Hf3 S6 Se2 Ta1, atomically thin sheet, +3% biaxial strain in its plane
functional: MACE-MPA-0 (machine-learned potential)
E_strain: 17.75 meV/atom
average in-plane stress (tensile positive): 2.295 N/m